Calculated properties

## an O vacancy in amorphous InGaZnO4
HISS results
remark: a learned potential made the glass; not checked against measurements; some of its traps are shallow in r2SCAN, and may ionise in a larger cell
standard deviation of the ε(+2/0) transition level across defect sites: 0.34 eV
σ of ε(+2/0) over sites, after any downhill hop at each charge: 0.36 eV
site-to-site spread (SD) of the +2/0 CTL, both charge states held at one site: 0.36 eV